We ran transition-state theory on optB88-vdW//r2SCAN+rVV10 on HfCl4 adsorbed on a full inhibitor layer of methanethiol (bound by MeSH → CH3S* + ½ H2; 6.1 per nm²) on clean (111) facet of Cu (in-plane cell area 1.48 nm²) (remark: not checked against measurements; the inhibitors move aside, over an unknown barrier; with estimated vibrations) and found that its Arrhenius activation energy of molecular desorption at 250 °C is 0.83 eV, its lg(k_des/s⁻¹), molecular desorption, T = 150 °C is 6.9, its lg(k_des/s⁻¹), molecular desorption, T = 250 °C is 8.8 and its lg(k_des/s⁻¹), molecular desorption, T = 350 °C is 10.1.

When MoOCl4 adsorbed on a full inhibitor layer of ethanol (bound by EtOH + OH* → C2H5O* + H2O; 3.4 per nm²) on a-SiO2 (4.1 OH/nm²) (in-plane cell area 1.45 nm²) is calculated with transition-state theory on optB88-vdW//r2SCAN+rVV10 (remark: not checked against measurements; one patch of a glass that a learned potential made; the slab has a lower form; with estimated vibrations), the Arrhenius activation energy of molecular desorption at 400 °C is 0.71 eV, the lg(k_des/s⁻¹), molecular desorption, T = 250 °C is 9.7, the lg(k_des/s⁻¹), molecular desorption, T = 400 °C is 11.2 and the lg(k_des/s⁻¹), molecular desorption, T = 550 °C is 12.2.

We ran transition-state theory on rev-vdW-DF2//r2SCAN+rVV10 on tricarbonyl(trimethylenemethane)ruthenium adsorbed on Cu2O(100) with a bridging OH density of 5.6 nm⁻², as a model of the native oxide on Cu (in-plane cell area 1.43 nm²) (remark: not checked against measurements) and found that its Arrhenius activation energy of molecular desorption at 250 °C is 0.45 eV, its lg(k_des/s⁻¹), molecular desorption, T = 150 °C is 11.6 and its lg(k_des/s⁻¹), molecular desorption, T = 250 °C is 12.6.

We ran transition-state theory on optB88-vdW//r2SCAN+rVV10 on tetrakis(dimethylamido)molybdenum adsorbed on AlN(0001), with NH2 on three in four of the top Al atoms and NH3 on the rest (1.00 nm² cell) (remark: not checked against measurements; the polar slab has an unscreened field) and found that its Arrhenius activation energy of molecular desorption at 250 °C is 0.74 eV, its lg(k_des/s⁻¹), molecular desorption, T = 150 °C is 8.5, its lg(k_des/s⁻¹), molecular desorption, T = 250 °C is 10.3, its lg(k_des/s⁻¹), molecular desorption, T = 350 °C is 11.4 and its lg(k_des/s⁻¹), molecular desorption, T = 450 °C is 12.2.

When tetrakis(dimethylamido)hafnium adsorbed on a full inhibitor layer of HCOOH (bound by HCOOH → CHO2* + ½ H2; 7.4 per nm²), less one molecule per cell, on clean (110) facet of W (in-plane cell area 1.48 nm²) is calculated with transition-state theory on optB88-vdW//r2SCAN+rVV10 (remark: not checked against measurements; a better pose may have been missed; with estimated vibrations), the Arrhenius activation energy of molecular desorption at 250 °C is 0.94 eV, the lg(k_des/s⁻¹), molecular desorption, T = 150 °C is 7.9, the lg(k_des/s⁻¹), molecular desorption, T = 250 °C is 10.0 and the lg(k_des/s⁻¹), molecular desorption, T = 350 °C is 11.5.

When bis(ethylbenzene)molybdenum adsorbed on a full inhibitor layer of 3-hexyne (bound by hexyne → C6H9* + ½ H2; 3.3 per nm²) on clean (110) facet of Mo (in-plane cell area 1.54 nm²) is calculated with transition-state theory on r2SCAN+rVV10 (remark: not checked against measurements; a structure isn't fully relaxed; with estimated vibrations), the Arrhenius activation energy of molecular desorption at 250 °C is 0.73 eV, the log10 of the prefactor of molecular desorption in s⁻¹ at 250 °C is 18.4, the lg(k_des/s⁻¹), molecular desorption, T = 150 °C is 9.7, the lg(k_des/s⁻¹), molecular desorption, T = 250 °C is 11.4 and the lg(k_des/s⁻¹), molecular desorption, T = 350 °C is 12.5.

We ran transition-state theory on ωB97M-V//r2SCAN+rVV10 on HfCl4 adsorbed on a full inhibitor layer of butylphosphonic acid (bound by BuPO3H2 + OH* → PC4H10O3* + H2O; 4.7 per nm²), less one molecule per cell, on a-Ta2O5 (4.7 OH/nm²) (in-plane cell area 1.27 nm²) (remark: not checked against measurements; one patch of a glass that a learned potential made; the reference layer relaxed to a lower form; the slab has a lower form; with estimated vibrations) and found that its Arrhenius activation energy of molecular desorption at 250 °C is 1.90 eV, its lg(k_des/s⁻¹), molecular desorption, T = 150 °C is -5.2, its lg(k_des/s⁻¹), molecular desorption, T = 250 °C is -0.8 and its lg(k_des/s⁻¹), molecular desorption, T = 350 °C is 2.1.

We ran transition-state theory on ωB97M-V//r2SCAN+rVV10 on tricarbonyl(trimethylenemethane)ruthenium adsorbed on a full inhibitor layer of acetylacetone (enol) (bound by Hacac + OH* → C5H7O2* + H2O; 3.0 per nm²), less one molecule per cell, on m-ZrO2(-111) hydroxylated with 4.5 bridging OH nm⁻² (in-plane cell area 1.33 nm²) (remark: not checked against measurements; the reference layer relaxed to a lower form; with estimated vibrations) and found that its Arrhenius activation energy of molecular desorption at 250 °C is 0.57 eV, its lg(k_des/s⁻¹), molecular desorption, T = 150 °C is 10.8, its lg(k_des/s⁻¹), molecular desorption, T = 250 °C is 12.1 and its lg(k_des/s⁻¹), molecular desorption, T = 350 °C is 13.0.

When N,N-dimethylaniline adsorbed on a-Al2O3 (7.2 OH/nm²) (in-plane cell area 1.11 nm²) is calculated with transition-state theory on r2SCAN+rVV10 (remark: not checked against measurements; one patch of a glass that a learned potential made; the slab has a lower form), the Arrhenius activation energy of molecular desorption at 250 °C is 1.26 eV, the log10 of the prefactor of molecular desorption in s⁻¹ at 250 °C is 19.3, the lg(k_des/s⁻¹), molecular desorption, T = 150 °C is 4.3, the lg(k_des/s⁻¹), molecular desorption, T = 250 °C is 7.2, the lg(k_des/s⁻¹), molecular desorption, T = 350 °C is 9.1 and the lg(k_des/s⁻¹), molecular desorption, T = 450 °C is 10.5.

When bis(ethylcyclopentadienyl)ruthenium adsorbed on a full inhibitor layer of benzoic acid (bound by PhCOOH + NH2* → C7H5O2* + NH3; 4.3 per nm²) on amorphous Si3N4, surface groups: 4.3 NH2/nm² + 4.3 NH/nm² (in-plane cell area 1.16 nm²) is calculated with transition-state theory on r2SCAN+rVV10 (remark: not checked against measurements; one patch of a glass that a learned potential made; the slab has a lower form; with estimated vibrations), the Arrhenius activation energy of molecular desorption at 250 °C is 0.59 eV, the log10 of the prefactor of molecular desorption in s⁻¹ at 250 °C is 18.2, the lg(k_des/s⁻¹), molecular desorption, T = 150 °C is 11.2 and the lg(k_des/s⁻¹), molecular desorption, T = 250 °C is 12.6.

When bis(ethylcyclopentadienyl)ruthenium adsorbed on a full inhibitor layer of benzotriazole (bound by benzotriazole → C6H4N3* + ½ H2; 5.0 per nm²), less one molecule per cell, on bare TiN(100) surface (in-plane cell area 1.78 nm²) is calculated with transition-state theory on optB88-vdW//r2SCAN+rVV10 (remark: not checked against measurements; with estimated vibrations), the Arrhenius activation energy of molecular desorption at 250 °C is 0.71 eV, the lg(k_des/s⁻¹), molecular desorption, T = 150 °C is 9.7, the lg(k_des/s⁻¹), molecular desorption, T = 250 °C is 11.4 and the lg(k_des/s⁻¹), molecular desorption, T = 350 °C is 12.5.

When MoCl5 adsorbed on a full inhibitor layer of butylphosphonic acid (bound by BuPO3H2 → PC4H10O3* + H*; 3.8 per nm²), less one molecule per cell, on bare C54-phase TiSi2(001) (in-plane cell area 1.57 nm²) is calculated with transition-state theory on rev-vdW-DF2//r2SCAN+rVV10 (remark: not checked against measurements; the adsorbed precursor is ionized, so this holds only at about one per cell; the slab has a lower form; with estimated vibrations), the Arrhenius activation energy of molecular desorption at 400 °C is 1.57 eV, the lg(k_des/s⁻¹), molecular desorption, T = 250 °C is 1.7, the lg(k_des/s⁻¹), molecular desorption, T = 400 °C is 5.1 and the lg(k_des/s⁻¹), molecular desorption, T = 550 °C is 7.2.

When (cyclopentadienyl)tris(dimethylamido)hafnium adsorbed on a full inhibitor layer of benzenethiol (bound by PhSH + OH* → C6H5S* + H2O; 4.2 per nm²), less one molecule per cell, on a-HfO2 (6.7 OH/nm²) (in-plane cell area 1.19 nm²) is calculated with transition-state theory on r2SCAN+rVV10 (remark: not checked against measurements; one patch of a glass that a learned potential made; with estimated vibrations), the Arrhenius activation energy of molecular desorption at 250 °C is 0.79 eV, the log10 of the prefactor of molecular desorption in s⁻¹ at 250 °C is 19.1, the lg(k_des/s⁻¹), molecular desorption, T = 150 °C is 9.7, the lg(k_des/s⁻¹), molecular desorption, T = 250 °C is 11.5 and the lg(k_des/s⁻¹), molecular desorption, T = 350 °C is 12.7.

When ethanol adsorbed on amorphous WO3 with 4.1 OH/nm² (model of the native oxide on W) (in-plane cell area 1.46 nm²) is calculated with transition-state theory on rev-vdW-DF2//r2SCAN+rVV10 (remark: not checked against measurements; one patch of a glass that a learned potential made), the Arrhenius activation energy of molecular desorption at 250 °C is 0.78 eV, the lg(k_des/s⁻¹), molecular desorption, T = 150 °C is 8.6, the lg(k_des/s⁻¹), molecular desorption, T = 250 °C is 10.4, the lg(k_des/s⁻¹), molecular desorption, T = 350 °C is 11.6 and the lg(k_des/s⁻¹), molecular desorption, T = 450 °C is 12.4.

When MoCl5 adsorbed on a full inhibitor layer of acetylacetone (enol) (bound by Hacac → C5H7O2* + ½ H2; 2.7 per nm²) on clean (0001) facet of Co (in-plane cell area 1.47 nm²) is calculated with transition-state theory on r2SCAN+rVV10 (remark: not checked against measurements; each molecule is taken to wait as the bound ion; the adsorbed precursor is ionized, so this holds only at about one per cell; the inhibitors move aside, over an unknown barrier; with estimated vibrations), the Arrhenius activation energy of molecular desorption at 400 °C is 1.94 eV, the log10 of the prefactor of molecular desorption in s⁻¹ at 400 °C is 16.8, the lg(k_des/s⁻¹), molecular desorption, T = 250 °C is -1.9, the lg(k_des/s⁻¹), molecular desorption, T = 400 °C is 2.3 and the lg(k_des/s⁻¹), molecular desorption, T = 550 °C is 4.9.

We ran transition-state theory on optB88-vdW//r2SCAN+rVV10 on tetrakis(dimethylamido)molybdenum adsorbed on clean (0001) facet of Ru (in-plane cell area 1.01 nm²) (remark: not checked against measurements; crowded by its periodic images) and found that its Arrhenius activation energy of molecular desorption at 250 °C is 3.62 eV, its lg(k_des/s⁻¹), molecular desorption, T = 150 °C is -20.2, its lg(k_des/s⁻¹), molecular desorption, T = 250 °C is -12.0, its lg(k_des/s⁻¹), molecular desorption, T = 350 °C is -6.4 and its lg(k_des/s⁻¹), molecular desorption, T = 450 °C is -2.4.

When MoCl5 adsorbed on a full inhibitor layer of trimethoxy(propyl)silane (bound by Si(nPr)(OMe)3 + H* → SiC5H13O2* + CH4O; 2.0 per nm²) on amorphous TiO2 with 4.1 OH per nm² (1.46 nm² cell) is calculated with transition-state theory on rev-vdW-DF2//r2SCAN+rVV10 (remark: not checked against measurements; one patch of a glass that a learned potential made; with estimated vibrations), the Arrhenius activation energy of molecular desorption at 400 °C is 0.54 eV, the lg(k_des/s⁻¹), molecular desorption, T = 250 °C is 11.3, the lg(k_des/s⁻¹), molecular desorption, T = 400 °C is 12.5 and the lg(k_des/s⁻¹), molecular desorption, T = 550 °C is 13.2.